{"compound": "acid–base equilibrium [Zn(C2H3N3)(H2O)5]²⁺ ⇌ H⁺ + [Zn(C2H2N3)(H2O)5]⁺ in aqueous medium", "system": "ligand, in any protonation state: 1,2,4-triazole", "method": "ωB97M-V/SMD//B3LYP-D4 with 12 explicit outer waters", "remark": "this method missed its lab check; the method's mean absolute error on like measurements is 1.6 log units", "pKa value at 25 °C": 8.7, "standard Gibbs free energy of reaction at 25 °C [kJ mol⁻¹]": 49.5}
{"compound": "dissociation step [Co(OH)2(H2O)4]⁺ = [Co(OH)3(H2O)3] + H⁺ (aqueous)", "method": "LC-ωPBE-D3(BJ)/SMD//B3LYP-D4 with no outer waters and a literature proton hydration energy", "remark": "the same calculation in ωB97M-V/SMD missed its lab check; the method's mean absolute error on like measurements is 4.1 log units", "pKa value at 25 °C": 7.4}
{"compound": "H⁺ dissociation from aqueous [TeOF2(OH)3]⁻ to form [TeO2F2(OH)2]²⁻", "method": "LC-ωPBE-D3(BJ)/SMD//B3LYP-D4 with no outer waters and a literature proton hydration energy", "remark": "the same calculation in ωB97M-V/SMD missed its lab check; the method's mean absolute error on like measurements is 4.1 log units", "pKa value at 25 °C": 13.5}
{"compound": "aqueous equilibrium [Sc(NH3)(H2O)7]³⁺ ⇌ [Sc(NH3)(OH)(H2O)4]²⁺ + 2 H2O + H⁺", "method": "PBE0-D3(BJ)/SMD//B3LYP-D4 with 12 explicit outer waters", "remark": "the same calculation in ωB97M-V/SMD missed its lab check; the method's mean absolute error on like measurements is 2.2 log units", "pKa value at 25 °C": -3.5}
{"compound": "acid–base equilibrium [Ru(H2PO4)(H2O)5]²⁺ ⇌ H⁺ + [Ru(HPO4)(H2O)5]⁺ in aqueous medium", "system": "ligand, in any protonation state: phosphate", "method": "LC-ωPBE-D3(BJ)/SMD//B3LYP-D4 with no outer waters and a literature proton hydration energy", "remark": "the same calculation in ωB97M-V/SMD missed its lab check; the method's mean absolute error on like measurements is 4.1 log units", "pKa value at 25 °C": -1.5}
{"compound": "[Mo(NH3)(H2O)5]3+ = [Mo(NH3)(OH)(H2O)4]2+ + H+ (aqueous)", "method": "PBE0-D3(BJ)/SMD//B3LYP-D4 with 12 explicit outer waters", "remark": "the same calculation in ωB97M-V/SMD missed its lab check; the method's mean absolute error on like measurements is 2.2 log units", "pKa value at 25 °C": 2.9}
{"compound": "[VOF(OH)2] = [VO2F(OH)]⁻ + H⁺ in aqueous solution", "method": "PBE0-D3(BJ)/SMD//B3LYP-D4 with no outer waters and a literature proton hydration energy", "remark": "the same calculation in ωB97M-V/SMD missed its lab check; the method's mean absolute error on like measurements is 4.1 log units", "pKa value at 25 °C": 0.6}
{"compound": "the aqueous equilibrium [Zn(H2PO4)(H2O)5]⁺ ⇌ [Zn(HPO4)(H2O)5] + H⁺", "system": "ligand, in any protonation state: phosphate", "method": "ωB97M-V/SMD//B3LYP-D4 with 12 explicit outer waters", "remark": "this method missed its lab check; the method's mean absolute error on like measurements is 1.6 log units", "pKa value at 25 °C": 1.8, "standard Gibbs free energy of reaction at 25 °C [kJ mol⁻¹]": 10.0}
{"compound": "H⁺ dissociation from aqueous [MoF6(OH)]⁻ to form [MoOF6]²⁻", "method": "r2SCAN-D4/SMD//B3LYP-D4 with no outer waters and a literature proton hydration energy", "remark": "the same calculation in ωB97M-V/SMD missed its lab check; the method's mean absolute error on like measurements is 4.0 log units", "pKa value at 25 °C": -8.5}
{"compound": "dissociation step [Co(NO3)(H2O)5]⁺ = [Co(NO3)(OH)(H2O)4] + H⁺ (aqueous)", "system": "ligand, in any protonation state: nitrate", "method": "PBE0-D3(BJ)/SMD//B3LYP-D4 with 12 explicit outer waters", "remark": "the same calculation in ωB97M-V/SMD missed its lab check; the method's mean absolute error on like measurements is 2.2 log units", "pKa value at 25 °C": 6.3}
{"compound": "dissociation step [Al(OH)2(H2O)3]⁺ = [Al(OH)3(H2O)2] + H⁺ (aqueous)", "method": "r2SCAN-D4/SMD//B3LYP-D4 with no outer waters and a literature proton hydration energy", "remark": "the same calculation in ωB97M-V/SMD missed its lab check; the method's mean absolute error on like measurements is 4.0 log units", "pKa value at 25 °C": 2.2}
{"compound": "acid–base equilibrium [Pd(NH2OH)(H2O)3]²⁺ ⇌ H⁺ + [Pd(NH2OH)(OH)(H2O)2]⁺ in aqueous medium", "system": "ligand, in any protonation state: hydroxylamine", "method": "DLPNO-CCSD(T)/CBS//B3LYP-D4 plus ωB97M-V/SMD solvation with no outer waters and a literature proton hydration energy", "remark": "the same calculation in ωB97M-V/SMD missed its lab check; the method's mean absolute error on like measurements is 4.4 log units", "pKa value at 25 °C": -2.5}
{"compound": "[Ru(OH)3(H2O)3] = [Ru(OH)4(H2O)2]⁻ + H⁺ in aqueous solution", "method": "ωB97M-V/SMD//B3LYP-D4 with 12 explicit outer waters", "remark": "this method missed its lab check; the method's mean absolute error on like measurements is 1.6 log units", "pKa value at 25 °C": 7.8, "standard Gibbs free energy of reaction at 25 °C [kJ mol⁻¹]": 44.5}
{"compound": "[Y(H2O)8]3+ = [Y(OH)(H2O)7]2+ + H+ (aqueous)", "method": "ωB97M-V/SMD//B3LYP-D4 with 12 explicit outer waters plus a DLPNO-CCSD(T) correction found without them", "remark": "the same calculation in ωB97M-V/SMD missed its lab check; the method's mean absolute error on like measurements is 1.9 log units", "pKa value at 25 °C": 6.2}
{"compound": "acid dissociation C4H5O5⁻ ⇌ C4H4O5²⁻ + H⁺ in aqueous solution", "system": "ligand, in any protonation state: L-malate", "method": "ωB97M-V/C-PCM//B3LYP-D4 with no outer waters and a literature proton hydration energy", "remark": "the same calculation in ωB97M-V/SMD missed its lab check", "pKa value at 25 °C": 13.6}
{"compound": "the aqueous equilibrium [Fe(C2H3N3)(H2O)5]³⁺ ⇌ [Fe(C2H3N3)(OH)(H2O)4]²⁺ + H⁺", "system": "ligand, in any protonation state: 1,2,4-triazole", "method": "ωB97M-V/SMD//B3LYP-D4 with 12 explicit outer waters", "remark": "this method missed its lab check; the method's mean absolute error on like measurements is 1.6 log units", "pKa value at 25 °C": 1.2, "standard Gibbs free energy of reaction at 25 °C [kJ mol⁻¹]": 7.0}
{"compound": "acid–base equilibrium [RuF(H2O)5]²⁺ ⇌ H⁺ + [RuF(OH)(H2O)4]⁺ in aqueous medium", "method": "r2SCAN-D4/SMD//B3LYP-D4 with no outer waters and a literature proton hydration energy", "remark": "the same calculation in ωB97M-V/SMD missed its lab check; the method's mean absolute error on like measurements is 4.0 log units", "pKa value at 25 °C": -2.6}
{"compound": "aqueous equilibrium [CoF5(H2O)]²⁻ ⇌ [CoF5(OH)]³⁻ + H⁺", "method": "PBE0-D3(BJ)/SMD//B3LYP-D4 with 12 explicit outer waters", "remark": "the same calculation in ωB97M-V/SMD missed its lab check; the method's mean absolute error on like measurements is 2.2 log units; a species may have a lower form", "pKa value at 25 °C": 2.0}
{"compound": "acid–base equilibrium [YCl(H2O)7]²⁺ ⇌ H⁺ + [YCl(OH)(H2O)6]⁺ in aqueous medium", "method": "r2SCAN-D4/SMD//B3LYP-D4 with 12 explicit outer waters", "remark": "the same calculation in ωB97M-V/SMD missed its lab check; the method's mean absolute error on like measurements is 2.6 log units; a species may have a lower form", "pKa value at 25 °C": 6.4}
{"compound": "[Fe(C3H4N2)(H2O)5]3+ = [Fe(C3H4N2)(OH)(H2O)4]2+ + H+ (aqueous)", "system": "ligand, in any protonation state: pyrazole", "method": "ωB97M-V/C-PCM//B3LYP-D4 with no outer waters and a literature proton hydration energy", "remark": "the same calculation in ωB97M-V/SMD missed its lab check", "pKa value at 25 °C": -13.7}
{"compound": "the aqueous equilibrium [CeF4(H2O)2]⁻ ⇌ [CeF4(OH)(H2O)]²⁻ + H⁺", "method": "ωB97M-V/SMD//B3LYP-D4 with no outer waters and a literature proton hydration energy", "remark": "this method missed its lab check; the method's mean absolute error on like measurements is 4.1 log units", "pKa value at 25 °C": 14.8, "standard Gibbs free energy of reaction at 25 °C [kJ mol⁻¹]": 84.5}
{"compound": "acid–base equilibrium [Ga(C6H5O2)(H2O)4]²⁺ ⇌ H⁺ + [Ga(C6H4O2)(H2O)4]⁺ in aqueous medium", "system": "ligand, in any protonation state: catecholate", "method": "r2SCAN-D4/SMD//B3LYP-D4 with 12 explicit outer waters", "remark": "the same calculation in ωB97M-V/SMD missed its lab check; the method's mean absolute error on like measurements is 2.6 log units", "pKa value at 25 °C": -2.9}
{"compound": "the aqueous equilibrium [Cr(H2O)6]²⁺ ⇌ [Cr(OH)(H2O)4]⁺ + H2O + H⁺", "method": "PBE0-D3(BJ)/SMD//B3LYP-D4 with no outer waters and a literature proton hydration energy", "remark": "the same calculation in ωB97M-V/SMD missed its lab check; the method's mean absolute error on like measurements is 4.1 log units", "pKa value at 25 °C": 6.8}
{"compound": "the aqueous equilibrium [SnCl(H2O)3]⁺ ⇌ [SnCl(OH)(H2O)2] + H⁺", "method": "PBE0-D3(BJ)/SMD//B3LYP-D4 with no outer waters and a literature proton hydration energy", "remark": "the same calculation in ωB97M-V/SMD missed its lab check; the method's mean absolute error on like measurements is 4.1 log units", "pKa value at 25 °C": 4.0}
{"compound": "acid–base equilibrium [Al(C4H5O6)(H2O)4]²⁺ ⇌ H⁺ + [Al(C4H4O6)(H2O)4]⁺ in aqueous medium", "system": "ligand, in any protonation state: L-tartrate", "method": "PBE0-D3(BJ)/SMD//B3LYP-D4 with no outer waters and a literature proton hydration energy", "remark": "the same calculation in ωB97M-V/SMD missed its lab check; the method's mean absolute error on like measurements is 4.1 log units", "pKa value at 25 °C": -3.7}
{"compound": "[W(OH)4(H2O)2] = [W(OH)5(H2O)]⁻ + H⁺ in aqueous solution", "method": "PBE0-D3(BJ)/SMD//B3LYP-D4 with 12 explicit outer waters", "remark": "the same calculation in ωB97M-V/SMD missed its lab check; the method's mean absolute error on like measurements is 2.2 log units", "pKa value at 25 °C": 6.7}
{"compound": "formation of [SnCl2(OH)]⁻ from aqueous [SnCl2(H2O)2] with release of H2O and H⁺", "method": "DLPNO-CCSD(T)/CBS//B3LYP-D4 plus ωB97M-V/SMD solvation with no outer waters and a literature proton hydration energy", "remark": "the same calculation in ωB97M-V/SMD missed its lab check; the method's mean absolute error on like measurements is 4.4 log units", "pKa value at 25 °C": 3.4}
{"compound": "acid–base equilibrium [Cd(NH2OH)(H2O)5]²⁺ ⇌ H⁺ + [Cd(NH2OH)(OH)(H2O)4]⁺ in aqueous medium", "system": "ligand, in any protonation state: hydroxylamine", "method": "PBE0-D3(BJ)/SMD//B3LYP-D4 with 12 explicit outer waters", "remark": "the same calculation in ωB97M-V/SMD missed its lab check; the method's mean absolute error on like measurements is 2.2 log units", "pKa value at 25 °C": 6.8}
{"compound": "acid–base equilibrium [CoF(H2O)5]²⁺ ⇌ H⁺ + [CoF(OH)(H2O)4]⁺ in aqueous medium", "method": "PBE0-D3(BJ)/SMD//B3LYP-D4 with 12 explicit outer waters", "remark": "the same calculation in ωB97M-V/SMD missed its lab check; the method's mean absolute error on like measurements is 2.2 log units", "pKa value at 25 °C": 2.6}
{"compound": "aqueous equilibrium [Ce(NH2OH)(H2O)7]³⁺ ⇌ [Ce(NH2O)(H2O)6]²⁺ + H2O + H⁺", "system": "ligand, in any protonation state: hydroxylamine", "method": "ωB97M-V/C-PCM//B3LYP-D4 with no outer waters and a literature proton hydration energy", "remark": "the same calculation in ωB97M-V/SMD missed its lab check", "pKa value at 25 °C": 0.0}
{"compound": "dissociation step [Fe(C6H4O2)(H2O)4]⁺ = [Fe(C6H4O2)(OH)(H2O)3] + H⁺ (aqueous)", "system": "ligand, in any protonation state: catecholate", "method": "ωB97M-V/SMD//B3LYP-D4 with 12 explicit outer waters", "remark": "this method missed its lab check; the method's mean absolute error on like measurements is 1.6 log units; a ligand is largely a radical, so the oxidation state is only formal", "pKa value at 25 °C": 5.7, "standard Gibbs free energy of reaction at 25 °C [kJ mol⁻¹]": 32.7}
{"compound": "acid–base equilibrium [Fe(NO3)(H2O)5]²⁺ ⇌ H⁺ + [Fe(NO3)(OH)(H2O)4]⁺ in aqueous medium", "system": "ligand, in any protonation state: nitrate", "method": "PBE0-D3(BJ)/SMD//B3LYP-D4 with no outer waters and a literature proton hydration energy", "remark": "the same calculation in ωB97M-V/SMD missed its lab check; the method's mean absolute error on like measurements is 4.1 log units; a structure keeps a stray imaginary mode", "pKa value at 25 °C": -3.9}